{"formula": "the eighth transition state in the aqueous cleavage of the Si-N bond of Si(NH2)2(OH)-NHSiH3 (a cluster model of silicon nitride) by water (helped by H2PO4⁻)", "case": "3 further explicit waters, etchant at 1 mol/L, associative path; at this point: Si-N breaks", "xc": "ωB97M-V/SMD//B3LYP-D4", "Si-N Wiberg bond order (bond to the leaving group)": 0.18, "intrinsic atomic orbital charge on the central Si [e]": 1.82, "intrinsic atomic orbital charge on the leaving N [e]": -0.98}
{"formula": "first transition state in the aqueous cleavage of the Si-N bond of Si(OH)3-NH2 (a cluster model of silicon nitride) by HF with acetic acid", "case": "3 further explicit waters, etchant at 1 mol/L, its parts already together, associative path; at this point: Si-F forms", "xc": "ωB97M-V/SMD//B3LYP-D4", "Si-N Wiberg bond order (bond to the leaving group)": 0.55, "intrinsic atomic orbital charge on the central Si [e]": 1.91, "intrinsic atomic orbital charge on the leaving N [e]": -0.80, "Si-F Wiberg bond order (forming bond)": 0.12}
{"formula": "the first transition state in the aqueous cleavage of the Si-N bond of Si(OH)3-N(SiH3)2 (a cluster model of silicon nitride) by H2SO4", "case": "3 further explicit waters, etchant at 1 mol/L, its parts already together, associative path; at this point: Si-O forms and H transfer", "xc": "ωB97M-V/SMD//B3LYP-D4", "Si-N Wiberg bond order (bond to the leaving group)": 0.52, "intrinsic atomic orbital charge on the central Si [e]": 1.85, "intrinsic atomic orbital charge on the leaving N [e]": -1.11, "Si-O Wiberg bond order (forming bond)": 0.24}
{"formula": "first intermediate in the aqueous cleavage of the Si-N bond of Si(OH)3-NHSiH3 (a cluster model of silicon nitride) by water (helped by ethylenediamine)", "case": "3 further explicit waters, etchant at 1 mol/L, associative path; at this point: adduct", "xc": "ωB97M-V/SMD//B3LYP-D4", "Si-N Wiberg bond order (bond to the leaving group)": 0.68, "intrinsic atomic orbital charge on the central Si [e]": 1.80, "intrinsic atomic orbital charge on the leaving N [e]": -1.17}
{"formula": "seventh intermediate in the aqueous cleavage of the Si-N bond of Si(NHSiH3)2F-NHSiH3 (a cluster model of silicon nitride) by water (helped by H3PO4)", "case": "3 further explicit waters, etchant at 1 mol/L, associative path; at this point: adduct", "xc": "ωB97M-V/SMD//B3LYP-D4", "Si-N Wiberg bond order (bond to the leaving group)": 0.42, "intrinsic atomic orbital charge on the central Si [e]": 1.79, "intrinsic atomic orbital charge on the leaving N [e]": -0.94, "Si-O Wiberg bond order (new bond)": 0.67}
{"formula": "third intermediate in the aqueous cleavage of the Si-N bond of Si(NH2)F2-N(SiH3)2 (a cluster model of silicon nitride) by HF with H3O⁺", "case": "3 further explicit waters, etchant at 1 mol/L, its parts already together, associative path; at this point: adduct", "xc": "ωB97M-V/SMD//B3LYP-D4", "Si-N Wiberg bond order (bond to the leaving group)": 0.47, "intrinsic atomic orbital charge on the central Si [e]": 1.92, "intrinsic atomic orbital charge on the leaving N [e]": -1.08, "Si-O Wiberg bond order (new bond)": 0.47}
{"formula": "second TS along the Si-N cleavage path for the reaction of H3PO4 with the silicon nitride model cluster Si(NH2)(OH)2-NH2 (solvent: water)", "case": "3 further explicit waters, etchant at 1 mol/L, associative path; at this point: 2 H transfers", "xc": "ωB97M-V/SMD//B3LYP-D4", "Si-N Wiberg bond order (bond to the leaving group)": 0.43, "intrinsic atomic orbital charge on the central Si [e]": 1.84, "intrinsic atomic orbital charge on the leaving N [e]": -0.77}
{"formula": "first intermediate in the aqueous cleavage of the Si-N bond of Si(NH2)3-NH2 (a cluster model of silicon nitride) by HF with HCl", "case": "3 further explicit waters, etchant at 1 mol/L, its parts already together, associative path; at this point: adduct", "xc": "ωB97M-V/SMD//B3LYP-D4", "Si-N Wiberg bond order (bond to the leaving group)": 0.78, "intrinsic atomic orbital charge on the central Si [e]": 1.78, "intrinsic atomic orbital charge on the leaving N [e]": -1.02, "Si-F Wiberg bond order (new bond)": 0.56}
{"formula": "the second intermediate in the aqueous cleavage of the Si-N bond of Si(NH2)2F-NHSiH3 (a cluster model of silicon nitride) by HF", "case": "4 further explicit waters, etchant at 1 mol/L, associative path; at this point: adduct", "xc": "ωB97M-V/SMD//B3LYP-D4", "Si-N Wiberg bond order (bond to the leaving group)": 0.67, "intrinsic atomic orbital charge on the central Si [e]": 1.81, "intrinsic atomic orbital charge on the leaving N [e]": -1.19, "Si-O Wiberg bond order (new bond)": 0.35}
{"formula": "second transition state in the aqueous cleavage of the Si-N bond of Si(OSiH3)2(OH)-NHSiH3 (a cluster model of silicon oxynitride) by HF with H3O⁺", "case": "3 further explicit waters, etchant at 1 mol/L, its parts already together, associative path; at this point: Si-N breaks", "xc": "ωB97M-V/SMD//B3LYP-D4", "Si-N Wiberg bond order (bond to the leaving group)": 0.18, "intrinsic atomic orbital charge on the central Si [e]": 1.95, "intrinsic atomic orbital charge on the leaving N [e]": -0.98}
{"formula": "the third intermediate in the aqueous cleavage of the Si-N bond of Si(NH2)3-N(SiH3)2 (a cluster model of silicon nitride) by water (helped by NH4⁺)", "case": "3 further explicit waters, etchant at 1 mol/L, associative path; at this point: adduct", "xc": "ωB97M-V/SMD//B3LYP-D4", "Si-N Wiberg bond order (bond to the leaving group)": 0.61, "intrinsic atomic orbital charge on the central Si [e]": 1.70, "intrinsic atomic orbital charge on the leaving N [e]": -1.32}
{"formula": "second transition state in the aqueous cleavage of the Si-N bond of Si(OSiH3)(NH2)2-NHSiH3 (a cluster model of silicon oxynitride) by water (helped by H3PO4)", "case": "3 further explicit waters, etchant at 1 mol/L, associative path; at this point: 2 H transfers", "xc": "ωB97M-V/SMD//B3LYP-D4", "Si-N Wiberg bond order (bond to the leaving group)": 0.79, "intrinsic atomic orbital charge on the central Si [e]": 1.77, "intrinsic atomic orbital charge on the leaving N [e]": -1.17}
{"formula": "fourth transition state in the aqueous cleavage of the Si-N bond of Si(NHSiH3)2F-NHSiH3 (a cluster model of silicon nitride) by water (helped by H2PO4⁻)", "case": "3 further explicit waters, etchant at 1 mol/L, associative path; at this point: Si-N breaks", "xc": "ωB97M-V/SMD//B3LYP-D4", "Si-N Wiberg bond order (bond to the leaving group)": 0.14, "intrinsic atomic orbital charge on the central Si [e]": 1.85, "intrinsic atomic orbital charge on the leaving N [e]": -0.99}
{"formula": "TS3 of the aqueous SiF3-N(SiH3)2 + H2O reaction assisted by H2SO4 (Si–N cleavage, cluster model of SiN_x)", "case": "3 further explicit waters, etchant at 1 mol/L, its parts already together, associative path; at this point: Si-O forms", "xc": "ωB97M-V/SMD//B3LYP-D4", "Si-N Wiberg bond order (bond to the leaving group)": 0.46, "intrinsic atomic orbital charge on the central Si [e]": 1.99, "intrinsic atomic orbital charge on the leaving N [e]": -1.09, "Si-O Wiberg bond order (forming bond)": 0.05}
{"formula": "second transition state in the aqueous cleavage of the Si-N bond of Si(OSiH3)3-NHSiH3 (a cluster model of silicon oxynitride) by HF with H3O⁺", "case": "3 further explicit waters, etchant at 1 mol/L, its parts already together, associative path; at this point: Si-N breaks", "xc": "ωB97M-V/SMD//B3LYP-D4", "Si-N Wiberg bond order (bond to the leaving group)": 0.19, "intrinsic atomic orbital charge on the central Si [e]": 1.94, "intrinsic atomic orbital charge on the leaving N [e]": -0.97}
{"formula": "the third transition state in the aqueous cleavage of the Si-N bond of Si(NH2)2F-NHSiH3 (a cluster model of silicon nitride) by HF2⁻", "case": "3 further explicit waters, etchant at 1 mol/L, associative path; at this point: H transfer", "xc": "ωB97M-V/SMD//B3LYP-D4", "Si-N Wiberg bond order (bond to the leaving group)": 0.51, "intrinsic atomic orbital charge on the central Si [e]": 1.86, "intrinsic atomic orbital charge on the leaving N [e]": -1.04}
{"formula": "second intermediate in the aqueous cleavage of the Si-N bond of SiF3-NHSiH3 (a cluster model of silicon nitride) by HF with H3PO4", "case": "3 further explicit waters, etchant at 1 mol/L, its parts already together, associative path; at this point: adduct", "xc": "ωB97M-V/SMD//B3LYP-D4", "Si-N Wiberg bond order (bond to the leaving group)": 0.49, "intrinsic atomic orbital charge on the central Si [e]": 2.05, "intrinsic atomic orbital charge on the leaving N [e]": -0.96}
{"formula": "first transition state in the aqueous cleavage of the Si-N bond of Si(OPO(OH)2)(OH)2-NHSiH3 (a cluster model of nitride in phosphoric acid) by water (helped by H3PO4)", "case": "3 further explicit waters, etchant at 1 mol/L, associative path; at this point: Si-O forms", "xc": "ωB97M-V/SMD//B3LYP-D4", "Si-N Wiberg bond order (bond to the leaving group)": 0.52, "intrinsic atomic orbital charge on the central Si [e]": 1.89, "intrinsic atomic orbital charge on the leaving N [e]": -0.95, "Si-O Wiberg bond order (forming bond)": 0.19}
{"formula": "first intermediate in the aqueous cleavage of the Si-N bond of Si(OH)3-NHCH3 (a cluster model of SiCN) by water (helped by H3PO4)", "case": "3 further explicit waters, etchant at 1 mol/L, associative path; at this point: adduct", "xc": "ωB97M-V/SMD//B3LYP-D4", "Si-N Wiberg bond order (bond to the leaving group)": 0.44, "intrinsic atomic orbital charge on the central Si [e]": 1.86, "intrinsic atomic orbital charge on the leaving N [e]": -0.62}
{"formula": "TS3 (Si–N bond cleavage by H2SO4, Si nitride model cluster Si(NH2)3-NHSiH3, aqueous phase)", "case": "3 further explicit waters, etchant at 1 mol/L, its parts already together, associative path; at this point: H transfer", "xc": "ωB97M-V/SMD//B3LYP-D4", "Si-N Wiberg bond order (bond to the leaving group)": 0.79, "intrinsic atomic orbital charge on the central Si [e]": 1.75, "intrinsic atomic orbital charge on the leaving N [e]": -1.18}
{"formula": "the third intermediate in the aqueous cleavage of the Si-N bond of Si(NHSiH3)3-NH2 (a cluster model of silicon nitride) by water (helped by H3PO4)", "case": "3 further explicit waters, etchant at 1 mol/L, associative path; at this point: adduct", "xc": "ωB97M-V/SMD//B3LYP-D4", "Si-N Wiberg bond order (bond to the leaving group)": 0.44, "intrinsic atomic orbital charge on the central Si [e]": 1.69, "intrinsic atomic orbital charge on the leaving N [e]": -0.74}
{"formula": "sixth intermediate in the aqueous cleavage of the Si-N bond of Si(NH2)2F-NHSiH3 (a cluster model of silicon nitride) by water (helped by HF)", "case": "3 further explicit waters, etchant at 1 mol/L, associative path; at this point: adduct", "xc": "ωB97M-V/SMD//B3LYP-D4", "Si-N Wiberg bond order (bond to the leaving group)": 0.45, "intrinsic atomic orbital charge on the central Si [e]": 1.82, "intrinsic atomic orbital charge on the leaving N [e]": -0.94}
{"formula": "TS3 of the aqueous Si(NHSiH3)(OH)2-NHSiH3 + OH⁻ reaction (Si–N cleavage, cluster model of SiN_x)", "case": "3 further explicit waters, etchant at 1 mol/L, associative path; at this point: Si-N breaks and H transfer", "xc": "ωB97M-V/SMD//B3LYP-D4", "Si-N Wiberg bond order (bond to the leaving group)": 0.23, "intrinsic atomic orbital charge on the central Si [e]": 1.82, "intrinsic atomic orbital charge on the leaving N [e]": -0.97}
{"formula": "sixth intermediate in the aqueous cleavage of the Si-N bond of Si(NH2)3-NHSi(OH)3 (a cluster model of silicon nitride) by HF with H3O⁺", "case": "3 further explicit waters, etchant at 1 mol/L, its parts already together, associative path; at this point: adduct", "xc": "ωB97M-V/SMD//B3LYP-D4", "Si-N Wiberg bond order (bond to the leaving group)": 0.50, "intrinsic atomic orbital charge on the central Si [e]": 1.79, "intrinsic atomic orbital charge on the leaving N [e]": -0.96}
{"formula": "intermediate in the aqueous cleavage of the Si-N bond of Si(OH)3-NH2 (a cluster model of silicon nitride) by water (helped by H2PO4⁻)", "case": "3 further explicit waters, etchant at 1 mol/L, associative path; at this point: adduct", "xc": "ωB97M-V/SMD//B3LYP-D4", "Si-N Wiberg bond order (bond to the leaving group)": 0.41, "intrinsic atomic orbital charge on the central Si [e]": 1.85, "intrinsic atomic orbital charge on the leaving N [e]": -0.76}
{"formula": "seventh transition state in the aqueous cleavage of the Si-N bond of Si(NH2)3-NHSi(NH2)3 (a cluster model of silicon nitride) by HF with H3O⁺", "case": "3 further explicit waters, etchant at 1 mol/L, its parts already together, associative path; at this point: H transfer", "xc": "ωB97M-V/SMD//B3LYP-D4", "Si-N Wiberg bond order (bond to the leaving group)": 0.47, "intrinsic atomic orbital charge on the central Si [e]": 1.78, "intrinsic atomic orbital charge on the leaving N [e]": -0.95}
{"formula": "second reaction intermediate for Si–N bond cleavage by HCl in the silicon nitride cluster model SiF3-NHSiH3 in aqueous solution", "case": "3 further explicit waters, etchant at 1 mol/L, its parts already together, associative path; at this point: adduct", "xc": "ωB97M-V/SMD//B3LYP-D4", "Si-N Wiberg bond order (bond to the leaving group)": 0.46, "intrinsic atomic orbital charge on the central Si [e]": 2.02, "intrinsic atomic orbital charge on the leaving N [e]": -0.95, "Si-O Wiberg bond order (new bond)": 0.68}
{"formula": "the first intermediate in the aqueous cleavage of the Si-N bond of Si(NH2)(OH)2-N(SiH3)2 (a cluster model of silicon nitride) by HF2⁻", "case": "3 further explicit waters, etchant at 1 mol/L, associative path; at this point: adduct", "xc": "ωB97M-V/SMD//B3LYP-D4", "Si-N Wiberg bond order (bond to the leaving group)": 0.70, "intrinsic atomic orbital charge on the central Si [e]": 1.84, "intrinsic atomic orbital charge on the leaving N [e]": -1.34, "Si-F Wiberg bond order (new bond)": 0.49}
{"formula": "third intermediate in the aqueous cleavage of the Si-N bond of Si(CH3)(NH2)2-NHSiH3 (a cluster model of SiCN) by water", "case": "3 further explicit waters, in pure water, associative path; at this point: adduct", "xc": "ωB97M-V/SMD//B3LYP-D4", "Si-N Wiberg bond order (bond to the leaving group)": 0.34, "intrinsic atomic orbital charge on the central Si [e]": 1.66, "intrinsic atomic orbital charge on the leaving N [e]": -0.94, "Si-O Wiberg bond order (new bond)": 0.90}
{"formula": "the second transition state in the aqueous cleavage of the Si-N bond of Si(NH2)2(OH)-NHSiH3 (a cluster model of silicon nitride) by HF with H3PO4", "case": "3 further explicit waters, etchant at 1 mol/L, its parts already together, associative path; at this point: Si-O forms", "xc": "ωB97M-V/SMD//B3LYP-D4", "Si-N Wiberg bond order (bond to the leaving group)": 0.76, "intrinsic atomic orbital charge on the central Si [e]": 1.86, "intrinsic atomic orbital charge on the leaving N [e]": -1.21, "Si-O Wiberg bond order (forming bond)": 0.04}
{"formula": "intermediate in the aqueous cleavage of the Si-N bond of Si(OH)3-N(SiH3)2 (a cluster model of silicon nitride) by NH2O⁻", "case": "3 further explicit waters, etchant at 1 mol/L, associative path; at this point: adduct", "xc": "ωB97M-V/SMD//B3LYP-D4", "Si-N Wiberg bond order (bond to the leaving group)": 0.68, "intrinsic atomic orbital charge on the central Si [e]": 1.81, "intrinsic atomic orbital charge on the leaving N [e]": -1.33}
{"formula": "first intermediate in the aqueous cleavage of the Si-N bond of Si(OH)3-NH2 (a cluster model of silicon nitride) by acid hydrolysis with H3O⁺", "case": "4 further explicit waters, etchant at 1 mol/L, associative path; at this point: adduct", "xc": "ωB97M-V/SMD//B3LYP-D4", "Si-N Wiberg bond order (bond to the leaving group)": 0.45, "intrinsic atomic orbital charge on the central Si [e]": 1.87, "intrinsic atomic orbital charge on the leaving N [e]": -0.77}